compound	symmetry	case	functional	remark	result
indium phosphide (InP)	-	Si_P center, net magnetization 1 μB (q = 0), 0 μB (q = -1)	HSE06	such energies were too low in their lab check	E_em^vert (e⁻ capture, initial q = 0) 0.99 eV; E_abs for hole photoemission to the valence band from q = 0 (vertical) 0.36 eV
monoclinic HfO2	-	N_i center, net magnetization 1 μB (q = 0), 0 μB (q = -1)	HSE06	such energies were too low in their lab check	E_em^vert (e⁻ capture, initial q = 0) 1.37 eV; vertical excitation energy from the defect level to the CBM, initial charge state -1 4.69 eV
β-Si3N4	P63/m, #176	Mn_Si center, net magnetization 3 μB (q = 0), 4 μB (q = -1)	HISS	such values missed their lab check	E_em^vert (e⁻ capture, initial q = 0) 4.09 eV; vertical excitation energy from the defect level to the CBM, initial charge state -1 5.87 eV; vertical emission energy for radiative capture of a hole by the defect in charge state -1 0.75 eV; E_abs for hole photoemission to the valence band from q = 0 (vertical) 2.53 eV
diamond cubic Si	Fd-3m	Te on Si's site next to a vacancy of Si, net spin 1 μB at charge +1 and 2 μB at charge 0	r2SCAN	the spin is unsure; such energies were too low in their lab check	E_em^vert (e⁻ capture, initial q = +1) 0.31 eV; vertical excitation energy from the defect level to the CBM, initial charge state 0 0.64 eV; vertical emission energy for radiative capture of a hole by the defect in charge state 0 0.14 eV; E_abs for hole photoemission to the valence band from q = +1 (vertical) 0.46 eV
indium gallium zinc oxide (InGaZnO4)	P2/m, #10	(Va_O–N_O) defect complex, cation-ordered cell, pair of O sites: 2 Ga + 2 Zn neighbours, average bond length 1.99 Å, and 2 Ga + 2 Zn neighbours, average bond length 1.99 Å, M = 1 μB at charge +2, M = 0 μB at charge +1, metastable structure in charge state +2	HSE06	the pair isn't bound at some charges; such energies were too low in their lab check	E_em^vert (e⁻ capture, initial q = +2) 1.45 eV; E_abs for hole photoemission to the valence band from q = +2 (vertical) 1.57 eV
4H-SiC	-	N_i center, overall spin moment 1 μB when the defect charge is 0, 0 μB when it is -1, metastable arrangement when it is -1	HISS	such values missed their lab check	E_em^vert (e⁻ capture, initial q = 0) 0.10 eV; vertical excitation energy from the defect level to the CBM, initial charge state -1 2.05 eV; vertical emission energy for radiative capture of a hole by the defect in charge state -1 1.63 eV; E_abs for hole photoemission to the valence band from q = 0 (vertical) 3.59 eV
A-type La2O3	-	Zn_La center, net magnetization 1 μB (q = -2), 0 μB (q = -3)	HISS	one charge is never the lowest (negative U); the host also self-traps holes; such values missed their lab check	vertical emission energy for radiative capture of a hole by the defect in charge state -3 3.27 eV
gallium nitride (GaN)	-	Co_Ga center, net magnetization 4 μB (q = 0), 3 μB (q = -1)	r2SCAN	such energies were too low in their lab check	E_em^vert (e⁻ capture, initial q = 0) 0.69 eV; vertical excitation energy from the defect level to the CBM, initial charge state -1 1.53 eV; vertical emission energy for radiative capture of a hole by the defect in charge state -1 0.84 eV; E_abs for hole photoemission to the valence band from q = 0 (vertical) 1.68 eV
monoclinic ZrO2	P21/c, #14	Os_Zr center, net magnetization 1 μB (q = +3), 2 μB (q = +2)	r2SCAN	such energies were too low in their lab check	E_em^vert (e⁻ capture, initial q = +3) 3.18 eV
quartz (SiO2)	P3221, #154	Au_i center, overall spin moment 1 μB when the defect charge is 0, 0 μB when it is -1, metastable arrangement when it is 0	r2SCAN	one charge is never the lowest (negative U); such energies were too low in their lab check	E_em^vert (e⁻ capture, initial q = 0) 3.29 eV; vertical excitation energy from the defect level to the CBM, initial charge state -1 5.11 eV; vertical emission energy for radiative capture of a hole by the defect in charge state -1 1.50 eV; E_abs for hole photoemission to the valence band from q = 0 (vertical) 3.32 eV
alpha-Al2O3	R-3c, #167	Rh_Al center, net magnetization 0 μB (q = 0), 1 μB (q = -1)	HSE06	such energies were too low in their lab check	E_em^vert (e⁻ capture, initial q = 0) 1.16 eV; vertical excitation energy from the defect level to the CBM, initial charge state -1 4.33 eV; vertical emission energy for radiative capture of a hole by the defect in charge state -1 3.79 eV; E_abs for hole photoemission to the valence band from q = 0 (vertical) 6.95 eV
hafnon (HfSiO4)	-	P_Si center, net magnetization 1 μB (q = 0), 0 μB (q = -1)	HISS	one charge is never the lowest (negative U); it has rearranged away from the named sites; such values missed their lab check	E_em^vert (e⁻ capture, initial q = 0) 0.07 eV; vertical excitation energy from the defect level to the CBM, initial charge state -1 5.94 eV; vertical emission energy for radiative capture of a hole by the defect in charge state -1 2.27 eV; E_abs for hole photoemission to the valence band from q = 0 (vertical) 8.14 eV
β-Ga2O3	C2/m, #12	Cr_Ga center, Ga site surrounded by 4 O atoms averaging 1.84 Å away, m_tot(q = +3) = 0 μB, m_tot(q = +2) = 1 μB	HISS	such values missed their lab check	E_em^vert (e⁻ capture, initial q = +3) 3.60 eV
zinc-blende SiGe	F-43m, #216	H_i center, ordered compound, not a random alloy, M_tot(q = +1) = 0 μB, M_tot(q = 0) = 1 μB, q = 0 in a local, not global, energy minimum	r2SCAN	one charge is never the lowest (negative U); such energies were too low in their lab check	E_em^vert (e⁻ capture, initial q = +1) 0.16 eV; vertical excitation energy from the defect level to the CBM, initial charge state 0 0.26 eV; vertical emission energy for radiative capture of a hole by the defect in charge state 0 0.51 eV; E_abs for hole photoemission to the valence band from q = +1 (vertical) 0.61 eV
aluminum nitride (AlN)	-	Ge_N center, net magnetization 3 μB (q = +2), 2 μB (q = +1)	HSE06	such energies were too low in their lab check	E_em^vert (e⁻ capture, initial q = +2) 3.05 eV; vertical excitation energy from the defect level to the CBM, initial charge state +1 4.55 eV; vertical emission energy for radiative capture of a hole by the defect in charge state +1 1.05 eV; E_abs for hole photoemission to the valence band from q = +2 (vertical) 2.54 eV
bixbyite In2O3	Ia-3	vacancy of In, on the In site with 6 O neighbours at a mean 2.19 Å, net spin 2 μB at charge +1 and 1 μB at charge 0	r2SCAN	the same atoms are lower as another defect; such energies were too low in their lab check	E_em^vert (e⁻ capture, initial q = +1) 0.95 eV